Computed values

| crystal | space group | case | functional | remark | result |
|---|---|---|---|---|---|
| gaseous CFClBr⁻ | - | singlet, anion of: bromochlorofluoromethyl radical | ωB97X-D3(BJ) | - | C–F separation 1.368 Å; C–Cl separation 1.906 Å; C–Br separation 2.161 Å; Br–C–Cl angle 101 deg; Br–C–F angle 101 deg; Cl–C–F angle 102 deg |
| a-Si3N4 with 4.3 NH2/nm² and 4.3 NH/nm² | - | surface N atom (bonded to H and Si, and to C of the adsorbate; 0.3 Å below the adsorbate-free surface's top heavy atom) beside reacted RuCpEt(CO)2 (inserted into a surface Si-N bond), coverage 0.86 per nm² | HSE06 ΔSCF on r2SCAN+rVV10 geometries | its lab check passed, but had no case like this; one small patch, and a learned potential made the glass; the surface is metastable, as it has a lower form; other products may be lower | N 1s XPS binding energy referred to the vacuum level of the surface before adsorption and calibrated to a single measured peak 402.61 eV; ΔBE(N 1s) vs. the substrate peak 1.54 eV |
| reaction Rh(acac)(CO)2* → Rh(CH3C(O)CHC(CH2)O)(CO)2* + H* on Rh(111) precovered with 10.2 H per nm² | - | 1.57 nm² cell, acac: acetylacetonate | r2SCAN+rVV10//rev-vdW-DF2 | the same calculation in rev-vdW-DF2 missed its lab check on clean surfaces' barriers; the slab's lower magnetic state isn't used | activation energy (Ea) relative to the adsorbed reactant state 0.35 eV; TS energy vs. gas-phase reactant -3.17 eV; transition-state energy relative to that on the clean surface, both referenced to the gas phase 0.45 eV |
| MoClF4···Al(CH3)2F product complex formed by gas-phase ligand exchange between MoF5 and Al(CH3)2Cl | - | doublet | ωB97X-V | - | r(F–Al) for the extra bond linking the two reactants 1.85 Å; F-Al Mayer bond order (extra bond between the reactants) 0.53; sum of Hirshfeld charges on the atoms of the first reactant -0.03 e; fragment spin population of reactant 1 0.90 |
| free pair of neutral magnesium and calcium atoms | - | lowest electronic state found | scalar-relativistic r2SCAN | - | highest occupied orbital eigenvalue εH at 2.6 Å -2.95 eV; highest occupied orbital eigenvalue εH at 2.8 Å -2.79 eV; highest occupied orbital eigenvalue εH at 3 Å -3.33 eV; highest occupied orbital eigenvalue εH at 3.25 Å -3.41 eV; highest occupied orbital eigenvalue εH at 3.5 Å -3.49 eV |
| Ag_5 on clean InP(110) | - | lowest form found, unreacted with the surface | rev-vdW-DF2 | the same calculation in r2SCAN+rVV10 missed its lab check; an atom lies within the surface; may include a change of the surface itself; rests on an intact structure that is metastable against reacting with the surface; the flat form isn't level | E_detach (one atom to an isolated adatom) 0.30 eV |
| AlN(10-10) surface with each top-layer Al capped by one NH2 and each top-layer N by one H | - | band of the rock of CH3 bonded to N (the highest in wavenumber of 3 such; 3 modes per cell) at the reacting site after the step N-H* + Hf(NMe2)4 → N-Hf(NMe2)3* + HNMe2, 0.9 nm² cell | r2SCAN+rVV10 | noisy force constants; the product may have lower forms | band composition (share of the assigned motion) 70 % |
| aqueous-phase reaction of H2O with the hydrogen-terminated Si10 cage that cleaves the Si(OH)F-Si bond at an edge site representing the (100) surface | - | 3 further explicit waters, in pure water, an alternative to the lowest path found, associative path | r2SCAN-D4/SMD//B3LYP-D4 | this method missed its lab check | Δ‡G at 25 °C (greatest increase from the reactants or any preceding local minimum) 66.0 kJ/mol |
| asymmetric 26.5° grain boundary (7 -12 4)/(-13 -6 2) (Σ19) in bcc Mo | - | - | r²SCAN | not checked against measurements | grain-boundary energy γGB 1.57 J m-2 |
| C15 Laves phase BaPd2 | Fd-3m | r2SCAN structure | LAK + Boltzmann transport with a constant mean free path | the same calculation in r2SCAN missed its lab check; the mean Hall coefficient's sign depends on the scattering that is assumed | 295 K ordinary Hall coeff. (low field, − for electrons, + for holes) -28.4 ×10⁻¹⁰ m³/C |
| hexane adsorbed on α-cristobalite SiO2(101) with 4.9 single silanols per nm² | - | coverage 0.61 per nm², intact | HSE06-D3//r2SCAN+rVV10 | the same calculation in r2SCAN+rVV10 missed its lab check | energy of adsorption, negative when adsorption is favorable -0.53 eV |
| formation of one gas-phase Hf2I8 molecule from 2 formula units of solid HfI4 | - | chain structure, space group C2/c, 4 formula units per primitive cell | rev-vdW-DF2 | this method missed its lab check on differences between like compounds; this functional's sublimation energies depend on the pseudopotentials | static-lattice sublimation energy 219.4 kJ/mol; Δ_subH at 298 K 214.6 kJ/mol |
| Au2Sc | No. 139 | r2SCAN structure | LAK + Boltzmann transport with a constant relaxation time | the same calculation in r2SCAN missed its lab check on Hall coefficients for a constant mean free path; the mean Hall coefficient's sign depends on the scattering that is assumed | ordinary low-field Hall coefficient RH for B ∥ a at 295 K (negative for electrons) -3.46 ×10⁻¹⁰ m³/C; ordinary Hall coefficient R0 in the low-field limit (T = 295 K, H ∥ c, negative for electrons) 1.52 ×10⁻¹⁰ m³/C; orientation-averaged normal Hall coefficient at 295 K (low field, negative for n-type conduction) -1.80 ×10⁻¹⁰ m³/C |
| OSG (SiCOH) with two methyl groups per three Si atoms (modeled as Si27C18O45H54) | - | one N2 molecule, at one cell's bottleneck, centred 2.03 Å from the nearest atom of the undisturbed glass, closest contact N to H 2.57 Å | r2SCAN+rVV10 | not checked against measurements; the glass is a bond-switching model; what the saddle joins is unconfirmed; one of the path's saddles is unconfirmed, so the barrier may be too low; the top is approximate, as no saddle converged | activation energy for permeation, from the gas phase to the top of the easiest path through the glass 0.04 eV; diffusion energy barrier ΔE_diff (top of the easiest pathway through the glass, with the lowest-energy site as zero) 0.23 eV; ZPVE contribution to the permeation energy barrier 0.03 eV |
| amorphous In-Ga-Zn oxide (In:Ga:Zn = 2:1:1) | - | O atom (neighbours In at 2.07 Å (which has 5 O), In at 2.11 Å (5 O), In at 2.18 Å (6 O)), defect-free, quenched sample 1, 1 eV broadening, energy scale calibrated to ZnO's measured peak | r2SCAN with a full core hole | such values missed their lab check; a learned potential made the glass | X-ray absorption onset E_onset at the O K edge (0.25 Mb criterion) 530.88 eV; O K-edge XAS centroid (528–548 eV) 538.15 eV; energy of the 1st of 3 peaks in the oxygen K-edge X-ray absorption spectrum 532.7 eV; O K-edge XAS peak position (peak 2 of 3) 537.5 eV; O K-edge photoabsorption peak location (no. 3 of 3) 539.6 eV |
| single Al adatom on a free-standing pristine 1T-PtS2 monolayer | - | - | RPBE on r2SCAN+rVV10 geometries | not checked against measurements | ΔE‡ for passage through the sheet from the most stable site 2.68 eV |
| Y-doped wurtzite Al0.67Sc0.33N with Y on 16.7% of cation sites | - | (0001) film at +1% biaxial strain, one quasi-random Al24Sc16Y8N48 cell | PBEsol | not checked against measurements | open-circuit LA velocity along c, vL^D 7.46 km/s |
| antiperovskite CSc3Tl | - | r2SCAN structure | r²SCAN | its Fermi surface is small, so slight doping could change this greatly | resistivity–mean free path product, constant-λ approximation 387 ×10⁻¹⁶ Ω m² |
| self-trapped holes (a peroxide at charge +2) in amorphous In-Ga-Zn oxide (In:Ga:Zn = 2:3:1) | - | on atoms within a few Å of an O site at the top of the valence band, originally bonded to Ga at 1.80 Å, Ga at 1.90 Å, Ga at 2.01 Å | DD-PBE0 | a learned potential made the glass; not checked against measurements, and a related check on crystals missed; one site in one model | (0/+2) CTL below the CBM 2.45 eV; (0/+2) CTL above the VBM 1.03 eV |
| amorphous multicomponent oxide with In, Ga and Zn cations in a mole ratio of 5:1:3 | - | In atom (bonded to 6 O at 2.14 to 2.45 Å), defect-free, quenched sample 4 | LAK on r2SCAN geometries | such values missed their lab check, which had only other elements; a learned potential made the glass | ¹¹⁵In quadrupolar coupling constant C_Q -85 MHz |
| Hf0.5Zr0.5O2:La (Pca2₁, 6.25% cation-site substitution, 1.56% of O sites vacant for charge balance) | - | clamped to the polar phase's (111) plane at -2% biaxial strain, in its own lowest orientation, one quasi-random Hf15Zr15La2O63 cell | r2SCAN+rVV10 | not checked against measurements | shortest pseudocubic lattice parameter 5.035 Å; intermediate edge length of the pseudocubic cell 5.090 Å; long-axis lattice parameter of the pseudocubic cell 5.233 Å |
| V_O defect in the interface region of a-HfO2 on a-In3GaZn2O8 | - | 2.0 Å into the amorphous HfO2 from interface 1 | TASK | one site in one model; one charge is only metastable; a lower structure may be missing; the same calculation in HSE06 missed its lab check | (+2/0) charge transition level above the VBM of amorphous In3GaZn2O8 2.92 eV |
| wurtzite CdS | P63mc | B on Cd's site, in the growth that favours it most, with chemical potentials relative to the elements of -0.25 eV for B and -0.84 eV for Cd | r2SCAN+rVV10 with HSE06 band edges + a hydrogenic model with r2SCAN's band mass | not checked against measurements | formation energy at the VBM for charge state 0 2.10 eV |
| free pair of neutral iron and cadmium atoms | - | lowest electronic state found, relative to the separate atoms | scalar-relativistic ωB97M-V | not checked against measurements | V(r = 0.3 Å) 7983.9 eV; V(r = 0.35 Å) 5370.3 eV; V(r = 0.4 Å) 3740.5 eV; V(r = 0.45 Å) 2694.3 eV; V(r = 0.5 Å) 1982.3 eV; V(r = 0.6 Å) 1052.7 eV |